Simulation summary

Q: What does r2SCAN with semicore states give for an In atom (bonded to 5 O at 2.05 to 2.20 Å) in amorphous InGaZnO4 of low density (5.24 g/cm³) (defect-free, quenched sample 4) (remark: such values missed their lab check, which had only other elements; a learned potential made the glass)?
A: The ¹¹⁵In NQCC (C_Q) is -166 MHz.